Calculated properties

With HSE06 hybrid DFT, we obtain for Ca2MnZnO2SeS (P3m1, trigonal) a computed Eg of 2.18 eV.